| crystal | space group | system | theory | remark | highest zone-center phonon frequency [cm⁻¹] |
|---|---|---|---|---|---|
| MnSi2 | P4/mmm | - | rVV10 | without LO-TO splitting | 479 |
| Mg₆SO₃Se₂ | P1, #1 | +3% isotropic strain within the (100) plane | r2SCAN | without LO-TO splitting | 522 |
| intermetallic Pd₂CuSn | I4/mmm, #139 | - | PBEsol | without LO-TO splitting | 199 |
| KLa2NbO6 | C2/m | -2% biaxial strain in the (001) plane | HSE06 | without LO-TO splitting | 817 |
| intermetallic Zr₂RuHg | P4/mmm, #123 | - | PBEsol | without LO-TO splitting | 221 |
| intermetallic Ti₅Ta | Cmmm, #65 | - | PBEsol | without LO-TO splitting | 229 |
| double perovskite NbAlSr₂O₆ | - | ε_[111] = +3%, uniaxial | r2SCAN | without LO-TO splitting | 828 |
| intermetallic TiCuZnIn | Pmmm, #47 | - | r2SCAN | without LO-TO splitting | 274 |
| TiZn₂Si (titanium zinc silicide) | P4/mmm, #123 | -1% isotropic strain within the (001) plane | HSE06 | without LO-TO splitting | 348 |
| BaYAgSe₃ (barium yttrium silver selenide) | Cmcm, #63 | - | r2SCAN | without LO-TO splitting | 192 |
| AlGa₂P₂As | I4̄m2, #119 | at p = 3 GPa | r2SCAN | without LO-TO splitting | 454 |
| WNb2 | P-1 | - | PBEsol | without LO-TO splitting | 241 |